- fluorine solute at the Σ5 (310)[001] coincidence-site-lattice symmetric tilt boundary in bcc molybdenum, 1 solute atom per 0.78 nm²: DFT (PBEsol) (remark: only its sign in r2SCAN was checked against measurements) Rice-Wang change in cleavage work per impurity atom (negative when embrittling), impurity left in place on cleavage -3.36 eV